DFT results

crystal & symmetry & method & remark & formation energy [eV atom⁻¹] \\
\hline
Al$_3$BAs$_4$ & No. 8 & rev-vdW-DF2 & - & -0.25 \\
BaMnP$_2$Se$_8$ & No. 147 & PBEsol & - & -0.48 \\
Ni$_7$Li$_3$Cu$_2$ & No. 25 & MACE-MPA-0 (machine-learned potential) & - & -0.01 \\
TiNi$_3$Si$_4$ & No. 26 & PET-OMat-S (machine-learned potential) & - & -0.46 \\
Ag$_2$CuIn$_4$ & No. 12 & LDA & doubtful: it includes the strain energy of another functional's geometry & -0.02 \\
CaPdMnGe$_2$ & No. 119 & r2SCAN & - & -0.63 \\
SrPtPoO6 & P312 & r2SCAN & - & -1.37 \\
ZrSn$_2$SSe$_5$ & No. 8 & r2SCAN & doubtful: it includes the strain energy of another functional's geometry & -0.79 \\
UTcC$_2$ & No. 62 & MS-PBEl & doubtful: it includes the strain energy of another functional's geometry & -0.13 \\
TiPt$_4$Au$_4$ & No. 8 & OFR2 & doubtful: it includes the strain energy of another functional's geometry & -0.30 \\
LaYPd$_2$In$_4$ & No. 38 & r²SCAN+D3(BJ)-ATM & doubtful: it includes the strain energy of another functional's geometry & -0.77 \\
InSn$_5$ & No. 65 & PET-OMat-S (machine-learned potential) & doubtful: it relaxed to a cell whose proportions differ from the given one's by over 8% & 0.03 \\